DFT results

The (001) surface of Ta2TiC3 (Immm) (18.8 Å film) was studied in DFT (r2SCAN), where its density of electronic states g(E) within roughly 0.2 eV on either side of the Fermi level equals 0.305 states/eV per atom. Within WC, the (112̄0) surface plane of NbVC (P3m1) (7.5 Å thick layer) is found to have a density of electronic states g(E) within roughly 0.2 eV on either side of the Fermi level of 0.756 states/eV per atom. The (100) surface plane of Mn₂RuGe (Ama2) (6.1 Å thick layer) was studied in RPBE, where its density of electronic states g(E) within roughly 0.2 eV on either side of the Fermi level equals 0.951 states/eV per atom, its near-EF spin polarization equals 20.43 % and its largest single-site spin moment (m_max) equals 3.178 μB. monoclinic CoGe was studied in DFT (PBE) (remark: doubtful: the average over energy may be far from the value at the Fermi level itself, and can even change the other way), where its density of electronic states g(E) within roughly 0.2 eV on either side of the Fermi level equals 0.573 states/eV per atom.